Simulation summary

In experiments on BeP2 (phase not stated), the density is 2.49 g/cm³. Calculations on BeP2 (space group No. 15) with HSE yield a theoretical lowest direct bandgap of 1.64 eV, a theoretical density of 2.51 g/cm3 and an energy above the lowest-energy combination of other phases of -226 meV per atom.

With r²SCAN+rVV10, we obtain for PbCu2HgTeSe3 (space group No. 8) a formation enthalpy of -0.21 eV atom⁻¹.

Calculations on CdIn2S4 (space group No. 82) with r²SCAN+rVV10 yield a shear modulus of 16 GPa and a Young's modulus of elasticity of 43 GPa.

Calculations on Eu7Er8NbTe16 (space group No. 166) with r²SCAN+rVV10 yield a V/N of 29.9 Å³/atom.

With HSE, we obtain for SrCa2P2 (space group No. 164) a theoretical band-gap energy of 2.32 eV.

With r²SCAN, we obtain for Mn2CoGa (space group No. 44) a V/N of 13.1 Å³/atom.

Calculations on Ba3SnO4 (space group No. 14) with r²SCAN yield a V/N of 21.3 Å³/atom.

In the lab, Mn (I-43m) shows a cohesive energy of 281 kJ/mol (atomisation enthalpy). In the lab, Mn (α, cubic (A12), I-43m) shows a density of 7.473 g/cm³ (298 K). Calculations on Mn (space group No. 225) (spin polarisation off) with r²SCAN yield a theoretical density of 8.73 g/cm3, an E_coh of 2.68 eV atom⁻¹ and a DOS at the Fermi level of 1.293 per eV per atom.

Calculations on the point defect F_O in SnGe4O9 (space group No. 5) with the study of a defect in HSE06 (with r²SCAN's lattice and size correction) yield a HSE06 acceptor ionisation energy of the defect, measured from the top of the valence band of 2.79 eV, a distance of the deepest charge transition level from the closer band edge, calculated with HSE06 of 1.96 eV and a dopant donor level below the CBM (HSE06) of 1.96 eV.

Calculations on Rb3Ag3Bi2 (space group No. 166) with r²SCAN+rVV10 yield a V/N of 33.8 Å³/atom.

Calculations on CuGa2AsTe2 (space group No. 119) with a search for surface states (r²SCAN+rVV10) (remark: may differ on a face or cut of like energy; a narrow gap among heavy atoms, without spin-orbit coupling) yield a surface band gap (semilocal DFT) of 0.40 eV.

With r²SCAN, we obtain for MnCo3Ga4 (space group No. 123) a theoretical density of 8.68 g/cm3, an energy above the lowest-energy combination of other phases of 53 meV per atom, an E_coh of 3.76 eV atom⁻¹ and a DOS at the Fermi level of 0.29 per eV per atom.

Calculations on KTlSrNb6Cl18 (space group No. 146) with HSE yield a formation enthalpy of -1.62 eV atom⁻¹.

Calculations on VGe (space group P213) with r²SCAN yield a shear modulus of 79 GPa and a Young's modulus of elasticity of 204 GPa.

Calculations on a (001)-oriented surface of Tb2OsAl4Si2 (space group No. 139) with r²SCAN yield a ΔE_OH* (r2SCAN) of -1.27 eV, an energy of chlorine adsorption with the regularized-restored SCAN (r²SCAN) functional of -2.05 eV and a r²SCAN adsorption energy difference ΔE_Cl − ΔE_OH of -0.78 eV.

Calculations on the point defect Na_i in CsK2Au3Sb2 (space group No. 166) with a hydrogen-like model (on r²SCAN+rVV10's band mass) (remark: a hydrogen-like estimate) yield an EC − ED of 0.02 eV and a trap depth of the deepest defect level, relative to the nearest band edge of 0.02 eV.